Computed values

rev-vdW-DF2 on r2SCAN+rVV10 geometries run on amorphous phase of Y₂Si₂O₇, one Ne atom, at one cell's bottleneck, in a ring of 2 Y, 2 Si and 4 O atoms, centred 1.51 Å from the nearest atom of the undisturbed glass, closest contact Ne to O 2.22 Å (remark: not checked against measurements; a learned potential made the glass; bonds of the glass change) finished: gas permeation barrier, taken as the maximum insertion energy along the easiest path through the glass with respect to the free gas = 2.12 eV, E_a for diffusion (highest transition state on the easiest route through the glass vs. the most stable site) = 2.01 eV
DD-r2SCAN run on rhombohedral LaAlO₃, vacancy on the O sublattice, μ_tot(q = +2) = 0 μB, μ_tot(q = +1) = 1 μB (remark: such values missed their lab check) finished: vertical emission energy for radiative electron capture at charge state +2 = 0.97 eV, vertical electron photoionization energy of the defect in charge state +1 = 3.50 eV, E_em for hole capture at q = +1 (vertical, if radiative) = 2.75 eV, vertical optical ionization energy, hole to the valence band, initial charge state +2 = 5.27 eV
optB88-vdW//rev-vdW-DF2 run on reaction Ir(MeCp)(cod)(g) + 51/10 N2H4(g) → Ir(s) + 51/5 HCN(g) + 7 H2(g) + 19/5 CH4(g), cod: 1,5-cyclooctadiene (remark: this method missed its lab check, putting depositions too far uphill) finished: electronic energy of reaction = 7.21 eV, free energy of reaction, ΔG_r, at 200 °C and a partial pressure of 1 bar for each gas = -5.99 eV, free energy of reaction, ΔG_r, at 300 °C and a partial pressure of 1 bar for each gas = -8.20 eV, free energy of reaction, ΔG_r, at 400 °C and a partial pressure of 1 bar for each gas = -10.43 eV
r2SCAN+rVV10 run on single Zn atom adsorbed on clean GaN(10-10) (remark: this method missed its lab check on metal adatoms; a lower site may have been missed; one such structure, met by chance) finished: adsorption energy from the isolated gas-phase atom, surface-incorporated or rearranged configuration = -1.302 eV
rev-vdW-DF2 run on bare WC(0001), ending in W, ordered monolayer of the thiol C10H5F17S (R-SH → RS* + ½ H2, R = 1H,1H,2H,2H-perfluorodecyl), 2.73 molecules per square nanometre, with 1 in the computational cell (remark: this kind of calculation missed its lab check) finished: molecular layer thickness, taken as the vertical distance from the uncoated surface's top atom to the layer's top atom, H not counted = 11.7 Å
r2SCAN+rVV10 run on β-ZrF4(100), ligand transfer F* + CH3COOH → CH3COO* + HF, which hands CH3COO to a top Zr atom (originally bonded to 6 F), 1.54 nm² cell (remark: not checked against measurements; the product has a lower form) finished: energy of the separated products relative to the separated reactants = 0.18 eV, product desorption energy = 1.05 eV
r²SCAN run on non-crystalline Ga-Zn oxide of metal composition Ga:Zn = 2:1, O atom (bonded to 3 Ga; 2.95 Å from the defect) at an O vacancy with one H 4.1 Å away (charge -1; as H on metal; the missing O was bonded to 2 Ga and 1 Zn; the metals nearest to the vacant site are Zn at 1.3 Å, Ga at 1.4 Å, Ga at 2.5 Å, Ga at 3.3 Å and Ga at 3.7 Å) (remark: not checked against measurements; a learned potential made the glass; metals trap two of the electrons; includes a lasting rearrangement of the glass; without the cell's charged background, about 0.2 eV higher per unit of positive charge; with the core hole its sign may differ) finished: O 1s binding energy shift in the initial-state approximation, relative to the O mean in the pristine film = 0.25 eV, initial-state O 1s core-level binding energy shift relative to the same atom in the defect-free structure = -0.23 eV
r2SCAN+rVV10//rev-vdW-DF2 run on the reaction W(C6H6)2(g) + 6 H2O2(g) → W(s) + C6H6(g) + 6 CO2(g) + 9 H2(g) (remark: this method missed its lab check, putting depositions too far uphill) finished: electronic energy of reaction = -17.68 eV, free energy of reaction, ΔG_r, at 200 °C and a partial pressure of 1 bar for each gas = -24.50 eV, free energy of reaction, ΔG_r, at 300 °C and a partial pressure of 1 bar for each gas = -25.58 eV, free energy of reaction, ΔG_r, at 400 °C and a partial pressure of 1 bar for each gas = -26.67 eV